Simulation summary

antifluorite Be2B | PBEsol | theoretical density: 2.03 g cm⁻³ | DOS(EF): 0.25 per eV per atom [measured: density = 1.89 g/cm³ (theoretical density)]
CuPSe3 (space group P-31m) | r2SCAN | theoretical density: 4.79 g cm⁻³ | crystal binding energy relative to isolated atoms: 3.10 eV/atom | DOS(EF): 0.44 per eV per atom
Cs2YAcO4 (space group P3m1) | PBEsol | theoretical density: 6.68 g cm⁻³
BiTeI (space group P-3m1) | vdW-DF-cx | theoretical density: 6.86 g cm⁻³ [measured: BiTeI (P3m1): density = 6.91 g/cm³ (experimental density)]
MgPoF6 (space group R-3) | PBEsol | theoretical density: 4.52 g cm⁻³
AgNbS2 (space group R-3m) | r²SCAN+rVV10 | theoretical density: 6.05 g cm⁻³ | formation energy with respect to competing phases: 38 meV per atom | crystal binding energy relative to isolated atoms: 4.94 eV/atom
Li3LuBi2S6 (space group P-3m1) | r²SCAN+D4 | theoretical density: 5.45 g cm⁻³ | formation energy with respect to competing phases: 5 meV per atom
Sn3S4 (space group R-3m) | r²SCAN+rVV10 | theoretical density: 4.40 g cm⁻³ | formation energy with respect to competing phases: 84 meV per atom | crystal binding energy relative to isolated atoms: 3.68 eV/atom
PbNb2O6 (space group P21/c) | r2SCAN | theoretical density: 6.76 g cm⁻³ | crystal binding energy relative to isolated atoms: 6.18 eV/atom [measured: PbNb2O6 (phase not stated): density = 6.6 g/cm³ (298 K)]
ThO(CO3) (space group Amm2) | r²SCAN+rVV10 | theoretical density: 7.31 g cm⁻³ | crystal binding energy relative to isolated atoms: 7.11 eV/atom
InPS4 (space group I-4) | optB86b-vdW | theoretical density: 3.15 g cm⁻³ | formation energy with respect to competing phases: 1 meV per atom [measured: density = 3.16 g/cm³ (tetragonal)]
B19 TiPt | r2SCAN | theoretical density: 13.04 g cm⁻³ | formation energy with respect to competing phases: 7 meV per atom | DOS(EF): 0.75 per eV per atom